intact Al–O bond close to the Al2SiO5/GaN(0001) interface, 1.4 Å into the amorphous Al2SiO5 from interface 1, the Ga face, (0001), of GaN against Al2SiO5, total charge 0, reaction: among the atoms of Al-O + HF, a step that breaks O-H, O-Al, O-Al, Al-F, Al-O and Al-F and forms O-H, Al-O, Al-F and Al-O / HISS (remark: one path at one site in one model; an end point may not be fully relaxed; the path dips below its end; not checked against measurements) / reaction energy, ΔE 0.51 eV